Calculated properties

When a Ge dangling bond (backed by three Ge) near the interface of SiO2 on Ge(001) (1.1 Å into the Ge from interface 2, total charge 0, reaction: Ge• + HF → Ge-F + H) is calculated with DFT-HSE06 (remark: one path at one site in one model; a route with other bond changes is lower; not checked against measurements), the energy of the transition state relative to the neutral dangling bond alone and HF in the gas is 2.05 eV.
When polar orthorhombic (Pca21) Hf0.5Zr0.5O2 with Y on 12.5% of the cation sites and compensating vacancies on 3.12% of the O sites (clamped to the polar phase's (001) plane at +2% biaxial strain, in its own lowest orientation, one quasi-random Hf14Zr14Y4O62 cell) is calculated with r²SCAN+rVV10, the effective coordination number of O is 3.3 and the mean bond length of O is 2.151 Å.